Calculations on ZnO (hexagonal, P63mc) with 6.25% Ta occupancy on the Zn site (2.6×10²¹ cm⁻³) (q = 0 dopants in a periodic supercell, undoped-host r2SCAN lattice parameters, 1 site symmetry, scalar-relativistic) with HSE06 on r2SCAN geometries (remark: not checked against measurements; the host is distorted throughout the cell; another form is close in energy, and other methods may prefer it; its carriers are neither clearly free nor bound) yield a mean energy of the Ta d level in the conduction band (above the valence band edge) of 5.60 eV, a bottom of the Ta d level in the conduction band (above the valence band edge) of 4.64 eV, a top of the Ta d level in the conduction band (above the valence band edge) of 6.62 eV, a filling of the Ta d level in the conduction band of 0.0 % and a share on Ta of the Ta d level in the conduction band of 50 %.